Simulation summary

Within r²SCAN, Co substituting for Ru at the metastable form of the coincidence interface of RuAl(110) with O-terminated α-quartz SiO2(0001) (Ru-site substitutional solute 0.6 Å off the interface plane, 1 solute per 1.26 nm², 10:6 surface-cell ratio, 0° in-plane rotation, SiO2 under 1.1% and -1% strain) (remark: not checked against measurements; an idealized interface, with no sites tried inside the SiO2; the partner has distorted; the clean interface may be only metastable; the host has moments that may be an artifact; the interface was relaxed in a higher electronic state) is found to have an impurity segregation energy with respect to a substitutional lattice site in bulk RuAl (negative if bound) of -0.84 eV.
Cl occupying Al sites at the coincidence-lattice interface of RuAl(110) against Ti-terminated TiN(111) (1.64 nm² of interface per solute atom, surface cell ratio 13:21, relative rotation 11.3°, residual TiN strain 1.7% / -1.2%) was studied in r²SCAN (remark: not checked against measurements; an idealized interface, with no sites tried inside the TiN), where its solute binding energy at the most stable site relative to a substitutional site in bulk RuAl, negative if bound equals -1.50 eV.
Within r²SCAN, P_Ru at the Σ3 (112)[1-10] STGB in CsCl-type RuAl (on a Ru site at a distance of 1.3 Å from the grain boundary plane, 1 solute atom per 0.87 nm² of boundary) (remark: not checked against measurements; the host has moments that may be an artifact) is found to have an impurity segregation energy with respect to a substitutional lattice site in bulk RuAl (negative if bound) of -1.03 eV.
Within r²SCAN, S substituting for Al at the coincidence interface of RuAl(110) with Ti(0001) (one solute atom per 1.26 nm², matched at 10:18 surface cells, rotated by 5.3°, Ti strained by -2.2% and -4.2%) (remark: not checked against measurements; an idealized interface, with no sites tried inside the Ti) is found to have a solute binding energy at the most stable site relative to a substitutional site in bulk RuAl, negative if bound of -0.51 eV.
Within r²SCAN, Si substituting for Al at the coincidence interface of RuAl(110) with Si-terminated 3C-SiC(111) (solute on the most open Al site, one per 1.64 nm², 13:20 cell match, 16.1° rotation, SiC strain 0.8% and -1.3%) (remark: not checked against measurements; an idealized interface, with no sites tried inside the SiC; the host has moments that may be an artifact) is found to have an impurity segregation energy with respect to a substitutional lattice site in bulk RuAl (negative if bound) of 0.34 eV.
Si substituting for Al at the coincidence interface of RuAl(110) with Ta-terminated WC-type TaN(0001) (1.51 nm² of interface per solute atom, surface cell ratio 6:10, relative rotation 24.7°, residual TaN strain 1.6% / -0.5%) was studied in PBEsol (remark: not checked against measurements; an idealized interface, with no sites tried inside the TaN), where its solute binding energy at the most stable site relative to a substitutional site in bulk RuAl, negative if bound equals -0.19 eV.